When a surface N atom (bonded to 3 Ti, and to Ti of the adsorbate; 0.1 Å above the adsorbate-free surface's top heavy atom) beside the adsorbed product of the step N-TiCl3* + H → N-TiCl2* + HCl (earlier: TiCl4 binds at N-H and loses Cl as HCl) on fully NH-covered TiN(111), with NH on the N sites that continue the bulk lattice (θ = 1.08 nm⁻²) is calculated with r2SCAN+rVV10 (remark: an idealized termination; the product may have lower forms), the length of the shortest nitrogen–titanium bond is 2.03 Å, the longest N–Ti bond length is 2.10 Å and the length of the N-Ti bond to the adsorbed species is 1.83 Å.
When the second transition state in the aqueous cleavage of the Zr-N bond of ZrF3-NH2 (a cluster model of the oxidised surface of a nitride of Zr) by H2O2 (keeping its O-O bond) (3 further explicit waters, etchant at 1 mol/L, a path on which the metal first binds the new group; at this point: 3 H transfers) is calculated with B3LYP-D4/C-PCM, the Zr–N distance to the leaving group is 2.395 Å and the absolute value of the imaginary frequency is 631 cm^-1.